When a sheet of Ge18S18AsSe17 is calculated with r²SCAN-L, the density of states within about 0.4 eV of the Fermi level is 0.225 states/eV per atom.
We ran GGA-PBEsol on Hg_In in Mg2La3In (space group C2/m) (1 out of 4) and found that its density of states within about 0.4 eV of the Fermi level is 0.972 states/eV per atom.
We ran r²SCAN+SOC on La_Ti in MoSi2-type Ti2Pd (space group I4/mmm) (doped with 25% lanthanum) and found that its density of states within about 0.4 eV of the Fermi level is 1.123 states/eV per atom.
When Mn3GaVSe8 (space group R3m) is calculated with GGA-PBEsol (remark: doubtful), the density of states within about 0.4 eV of the Fermi level is 0.483 states/eV per atom, the spin polarisation near the Fermi level is -23.21 % and the largest spin moment on one atom is 2.280 μB.
We ran BEEF-vdW on B_C (site 3 of 5) in Nb2Si3C5 (space group P3m1) (1 out of 20) and found that its density of states within about 0.4 eV of the Fermi level is 0.346 states/eV per atom.
We ran GGA-PBEsol on TiSn2 (space group Fddd) and found that its density of states within about 0.4 eV of the Fermi level is 0.750 states/eV per atom.
When Mn_Cu (next to 10 Cu and 2 Ti) in TiCu8 (space group I4/mmm) (1 out of 24) is calculated with HSE, the density of states within about 0.4 eV of the Fermi level is 0.358 states/eV per atom, the spin polarisation near the Fermi level is 18.71 % and the largest spin moment on one atom is 4.006 μB.
When Hf2TaRu (space group P4/mmm) is calculated with r²SCAN+SOC, the density of states within about 0.4 eV of the Fermi level is 0.817 states/eV per atom.
When a neutral Ge vacancy in La5Co2Ge (space group Fmmm) (32-atom cell) is calculated with r²SCAN, the density of states within about 0.4 eV of the Fermi level is 0.902 states/eV per atom.
We ran GGA-PBEsol on MnFe2Ge3 (space group Cmmm) and found that its density of states within about 0.4 eV of the Fermi level is 0.653 states/eV per atom, its spin polarisation near the Fermi level is -44.27 % and its largest spin moment on one atom is 1.796 μB.
We ran r²SCAN+SOC on V_Ti^{0} in TiRhPdCu (space group Pmmm) (32-atom simulation cell) and found that its density of states within about 0.4 eV of the Fermi level is 0.414 states/eV per atom.
When As_S (next to 1 Mg and 3 Mn) in Mg2CrMn3S8 (space group R-3m) (1 out of 16) is calculated with r²SCAN, the density of states within about 0.4 eV of the Fermi level is 0.288 states/eV per atom, the spin polarisation near the Fermi level is 99.85 %, the net spin moment of the cell is 29 μB and the largest spin moment on one atom is 4.005 μB.
We ran GGA-PBEsol on V_Ag^{0} (site 1 of 2) in Ag3BiSe4 (space group Pmn21) (32-atom simulation cell) (remark: doubtful: the cells may differ in a second way, such as a distortion that only some of them made, so their differences needn't come from the stated change) and found that its density of states within about 0.4 eV of the Fermi level is 0.628 states/eV per atom.
When a neutral Pd vacancy (site 1 of 2) in Pd2Ni12Ge7 (space group P-6) (42-atom cell) is calculated with optB86b-vdW, the density of states within about 0.4 eV of the Fermi level is 0.454 states/eV per atom.
When N_i^{0} in Nb2VCN2 (space group P3m1) (48-atom simulation cell) is calculated with r²SCAN+rVV10, the density of states within about 0.4 eV of the Fermi level is 0.394 states/eV per atom.
When WAl5 (space group P-1) is calculated with HSE, the density of states within about 0.4 eV of the Fermi level is 0.219 states/eV per atom.
When a neutral Te vacancy in UBiTe (space group P4/nmm) (24-atom cell) is calculated with GGA-PBEsol, the density of states within about 0.4 eV of the Fermi level is 2.377 states/eV per atom, the spin polarisation near the Fermi level is 85.72 %, the net spin moment of the cell is 22.79 μB and the largest spin moment on one atom is 2.535 μB.
We ran HSE on ZrTaCo4 (space group F-43m) and found that its density of states within about 0.4 eV of the Fermi level is 0.518 states/eV per atom, its spin polarisation near the Fermi level is 37.12 % and its largest spin moment on one atom is 1.897 μB.
We ran r²SCAN on V_N^{0} (site 2 of 6) in Ga3AlN3P (space group P3m1) (48-atom simulation cell) and found that its density of states within about 0.4 eV of the Fermi level is 0.106 states/eV per atom.
We ran GGA-PBEsol on GaBSb2 (space group R3m) and found that its density of states within about 0.4 eV of the Fermi level is 0.113 states/eV per atom.
We ran GGA-PBEsol on Cd_Pd (site 2 of 4) in Pd9NiSn2 (space group P4/mmm) (doped with 2.78% cadmium) and found that its density of states within about 0.4 eV of the Fermi level is 0.985 states/eV per atom, its spin polarisation near the Fermi level is -19.09 % and its largest spin moment on one atom is 0.558 μB.
We ran r²SCAN on BaCaMn4Bi4 (space group Pm) (remark: not the ground state) and found that its density of states within about 0.4 eV of the Fermi level is 0.417 states/eV per atom, its spin polarisation near the Fermi level is 13.17 %, its shear modulus (Hill average) is 20.73 GPa, its Young's modulus (Hill average) is 53.19 GPa, its largest spin moment on one atom is 4.379 μB and its energy of mixing from CaMn2Bi2 and BaMn2Bi2 in the P21/m structure is 12.53 meV/atom.
When Ca2Ir3AuGe4 (space group P-4m2) is calculated with LDA, the density of states within about 0.4 eV of the Fermi level is 0.561 states/eV per atom.
We ran GGA-PBEsol on Ga_Al in BaZn2AlSn (space group I4mm) (1 out of 5) and found that its density of states within about 0.4 eV of the Fermi level is 0.332 states/eV per atom.